At the SOGGA level, Na at the Ca position in BaCa2MgSi2O8 (P-3) (sublattice concentration 1/6) shows a substitution energy of 4.77 eV.
At the HSE06 level, the (100) surface of SrZnO2 (Pnma) (8.7 Å film) shows an avg. NN distance r_NN of 2.027 Å, a separation of the film's two opposite outermost atomic planes of 9.486 Å and a min. internuclear distance of 1.828 Å.
At the PBEsol level, Zr2Nb2BiSb (Cmcm) shows a polycrystalline P-wave velocity of 4.367 km s⁻¹, a shear sound speed (polycrystalline) of 1.923 km s⁻¹ and a Debye characteristic temperature from elastic data of 233.6 K.
According to r2SCAN+SOC, the (1 1 0) surface of Ir3ZnGa2 (P4/mmm) (thickness t = 6.4 Å) has an E_vac − E_F of 5.05 eV.
At the PBEsol level, the (0001) surface of Fe6Ga (R-3m) (thickness t = 11.4 Å) shows a net magnetization of 1.99 μB/atom.
According to AM05, a (10-10)-oriented film of La6In2Sb (film thickness ~8 Å, plane indexed on the ordered lattice, Al replacing the outermost In atoms) has an E_vac − E_F of 2.24 eV.
At the HSE12 level, YTa7Se4 (C2/m) (short dopant–dopant distance) (remark: doubtful: it includes the strain energy of another functional's geometry) shows a pair interaction energy (negative = attractive) of -0.241 eV.
At the PBEsol level, the (11-20) surface of Ta3NbC2N2 (P-6m2) (thickness t = 7.4 Å) shows an E_vac − E_F of 4.31 eV.